{"formula": "CoCu₂(100) surface", "sg": "C2/m", "case": "18.4 Å film", "xc": "PBE", "magnetic moment [μB/atom]": 0.5}
{"formula": "S₄TiV", "sg": "P2/m", "case": "2D form, 1 layer", "xc": "LDA", "remark": "doubtful", "magnetic moment [μB/atom]": 0.0}
{"formula": "BrMnP(100) surface", "sg": "Pca2₁", "case": "8.8 Å film", "xc": "LDA", "remark": "not the ground state", "magnetic moment [μB/atom]": 1.0}
{"formula": "FeRh", "case": "(110)-cut slab, about 8 Å thick, with Mg for the outermost Fe", "xc": "PBEsol", "magnetic moment [μB/atom]": 1.1}
{"formula": "BFe", "sg": "Pnma", "xc": "PBE", "magnetic moment [μB/atom]": 0.6, "measured": "saturation moment per atom 0.56 μB (extrapolated to 0 K)"}
{"formula": "NbSi₂", "case": "(0001)-cut slab, about 9 Å thick, with Cr for the outermost Nb", "xc": "r²SCAN", "magnetic moment [μB/atom]": 0.5}
{"formula": "FeNi(101̄0) surface", "sg": "R3̄m", "case": "5.8 Å film", "xc": "LDA", "magnetic moment [μB/atom]": 1.7}
{"formula": "VSnSe4", "sg": "C2/m", "case": "sheet, 1 layer", "xc": "r²SCAN", "magnetic moment [μB/atom]": 0.2}